Sn3InLu2O6 (C2/m), -3% biaxial strain in the (010) plane; SevenNet-l3i5 (machine-learned potential); E(ε) − E(0): 21.98 meV atom⁻¹; average in-plane normal stress (+ tensile, − compressive): -7.545 GPa
ordered Sc0.5Ga0.25Al0.25N (I-4), +0.8% biaxial strain in the (001) plane; DFT-r2SCAN; E(ε) − E(0): 0.584 meV atom⁻¹; average in-plane normal stress (+ tensile, − compressive): 0.986 GPa
Cd3Zn2Se2Te3 (R3m), -0.75% biaxial strain in the (0001) plane; DFT-PBEsol; E(ε) − E(0): 0.910 meV atom⁻¹; average in-plane normal stress (+ tensile, − compressive): -0.671 GPa
Co6Zn3Si2Ge (Cmmm), +1% biaxial strain in the (001) plane; SevenNet-0 (machine-learned potential); E(ε) − E(0): 1.103 meV atom⁻¹; average in-plane normal stress (+ tensile, − compressive): 1.553 GPa
GaAl2As3 (I-4m2), -2.4% biaxial strain in the (110) plane; DFT-PBEsol; E(ε) − E(0): 9.650 meV atom⁻¹; average in-plane normal stress (+ tensile, − compressive): -2.855 GPa
NiAs-type MgTe (P63/mmc), -1.5% biaxial strain in the (11-20) plane; DFT (LDA); E(ε) − E(0): 3.406 meV atom⁻¹; average in-plane normal stress (+ tensile, − compressive): -1.430 GPa
antiferrodistortive TiSrO3, +1.2% shear strain between [110] and [001]; PET-MAD-S 1.6 (machine-learned potential); E(ε) − E(0): 0.351 meV atom⁻¹; shear stress τ: 1.145 GPa
Sr2OPo (P4/nmm), +4.5% shear strain between [001] and [110]; DFT-r2SCAN; E(ε) − E(0): 2.800 meV atom⁻¹; shear stress τ: 0.708 GPa
zinc-blende AlP, +1.5% biaxial strain in the (111) plane; optPBE-vdW; E(ε) − E(0): 5.243 meV atom⁻¹; average in-plane normal stress (+ tensile, − compressive): 2.652 GPa
rock-salt AlN, -2% biaxial strain in the (110) plane; DFT (LDA); E(ε) − E(0): 15.59 meV atom⁻¹; average in-plane normal stress (+ tensile, − compressive): -15.52 GPa
MgRb2CsBr5 (Immm), +1.5% biaxial strain in the (100) plane, other dimensions held; PET-MAD-S 1.6+D3(BJ) (machine-learned potential); E(ε) − E(0): 2.090 meV atom⁻¹; average in-plane normal stress (+ tensile, − compressive): 0.593 GPa
AgK2SbO4 (I-4), +2% biaxial strain in the (001) plane, other dimensions held; DFT-r2SCAN; E(ε) − E(0): 4.994 meV atom⁻¹; average in-plane normal stress (+ tensile, − compressive): 2.079 GPa
GeSi2 (I-4m2), -1% biaxial strain in the (001) plane; SCAN; E(ε) − E(0): 2.348 meV atom⁻¹; average in-plane normal stress (+ tensile, − compressive): -1.797 GPa
Ti2Se3 (R-3c), +1% biaxial strain in the (0001) plane, other dimensions held; DFT-HSE06; E(ε) − E(0): 1.795 meV atom⁻¹; average in-plane normal stress (+ tensile, − compressive): 1.368 GPa
ZnYPO (R-3m), +6.75% shear strain between [1-100] and [11-20]; DFT (LDA); E(ε) − E(0): 14.13 meV atom⁻¹; shear stress τ: 4.269 GPa
open-framework Si (Si24) (Cmcm), +3.38% shear strain between [010] and [001]; DFT-r2SCAN; E(ε) − E(0): 2.842 meV atom⁻¹; shear stress τ: 1.242 GPa